DFT results

When monoclinic Pb₅MgTi₂Nb₂O₁₅ (Cm) is calculated with DFT (r2SCAN), the volume is 13.2 Å^3/atom. When wurtzite-derived Zn₂PN₃ is calculated with HSE06 with spin-orbit coupling where it matters, over all directions, the conduction-band effective mass is 0.35 m₀. We ran r2SCAN+U+rVV10 on orthorhombic CaVO3 (Pnma) and found that its crystallographic density Dx is 4.32 g/cm^3 and its formation energy ΔEcp relative to the most competing phases is -18 meV atom⁻¹. Measurements on it find a density of 4.291 g/cm³ (perovskite type, X-ray cell volume). When triclinic Zn₁₅V₁₆SbO₄₈ (P1) is calculated with r2SCAN+U, the formation enthalpy is -2.14 eV atom⁻¹.